Computed values

When BaKSb [F-43m, cubic] is calculated with PBEsol, the mean electron mass is 0.23 m_e. We ran PBEsol on Mg2MoWN4 [C2/m] and found that its mean electron mass is 0.62 m_e. When OsRu2P12 [P1, triclinic] is calculated with MGGAC, the mean electron mass is 0.53 m_e. When a sheet of Sn2O3 [C2/m] (1 layer) is calculated with HSE06+D3(BJ), the mean electron mass is 0.49 m_e. When Al2Ga3N2P3 [I-4m2, tetragonal] is calculated with HSE12s, the mean electron mass is 0.20 m_e. When AgTeI [C2/m] is calculated with LDA (remark: doubtful), the mean electron mass is 0.20 m_e. We ran r2SCAN+D4 on Cu2Ba2O3 [C2/m, monoclinic] and found that its mean electron mass is 0.93 m_e. We ran PBEsol on alpha-HfBaP2O8 and found that its mean electron mass is 1.10 m_e. When SrCaMgPBi [Cmc21, orthorhombic] is calculated with r2SCAN, the mean electron mass is 0.34 m_e. We ran r2SCAN+rVV10 on SnGeSTe [Pm, monoclinic] and found that its mean electron mass is 0.30 m_e. We ran r2SCAN+D3(BJ) on a sheet of HfZr2TiS8 [Pm] (2 layers) (remark: doubtful) and found that its mean electron mass is 0.63 m_e. We ran PBEsol+D3(BJ) on Pb2AgClBr4 [C2/m, monoclinic] and found that its mean electron mass is 0.37 m_e. We ran MS1 on Tl2O2ClBr [Pmm2, orthorhombic] and found that its mean electron mass is 0.26 m_e. When YCaAsS [R3m, rhombohedral] is calculated with PBEsol (remark: doubtful: the gap is so narrow that the bands may be inverted), the mean electron mass is 0.26 m_e. When AlGeO3 [P-31m] is calculated with LDA, the mean electron mass is 0.42 m_e. When SnGe2SiO8 [P2/m, monoclinic] is calculated with r2SCAN, the mean electron mass is 0.29 m_e.